Compound  Space group  System  Method  Remark  Result  experiment
Sc2Hf5O13  R3  -  r2SCAN  -  density 8.76 g/cm³; energy above competing phases 51 meV/atom; cohesive energy 7.60 eV/atom  -
La3Lu5Pd4  P4/mmm  -  r2SCAN  -  bulk modulus 55 GPa  -
Sr4Ga8Ge15  R3  temperature: 300  r²SCAN+rVV10  -  lattice thermal conductivity along c at 300 K by the Boltzmann equation in r2SCAN 0.55 W/(m K)  Sr4Ga8Ge15 (type-I clathrate, Pm-3n): thermal conductivity 1 W/(m K) (298 K)
TaC  P63/mmc  -  r2SCAN  -  net moment 0.0 μB/atom  -
Li4CuZnGe2 (201)  P-4m2  -  r²SCAN+rVV10  -  surface energy 1.1 J/m2  -
CaMgTe2  R-3m  -  r²SCAN+rVV10  -  energy of formation -1.4 eV/atom  -
Ag3Sn2Ge3P6  I-43m  temperature: 900, bands: hse06, carriers: electrons, doping: 19  perturbation theory (r²SCAN)  -  electronic permittivity, as AMSET was given it 21.7  -
ZnGeTe2  P3m1  -  r²SCAN+rVV10  -  shear modulus 24 GPa; Young's modulus 61 GPa  -
Cs4HgGa12Sb6P4  R3  -  r2SCAN  -  energy of formation -0.4 eV/atom  -
Lu4Sc4OsIr7  P-43m  -  PBEsol  -  density 14.62 g/cm³; energy above competing phases 33 meV/atom; states at Fermi level 0.21 per eV per atom  -
HfW2Re  Fm-3m  -  r²SCAN, from the Fermi surface  -  mean plasma frequency 6.37 eV  -
BiGaO3  Pm  -  r2SCAN  -  net moment 0.0 μB/atom  -
ThHfZr4Ge2O16  P2  temperature: 300  r2SCAN  -  lattice thermal conductivity along c at 300 K by the Boltzmann equation in r2SCAN 1.76 W/(m K)  -
Be2GeSe4 (103)  I-4  -  r²SCAN+rVV10  may be polar  surface energy 0.7 J/m2  -
OsPS  P21/c  -  HSE06, on the structure from r²SCAN+rVV10  -  electronic permittivity in HSE06 13.58  -
LiFe2GaRh2O8  P212121  -  r²SCAN+U  -  shear modulus 69 GPa; Young's modulus 183 GPa  -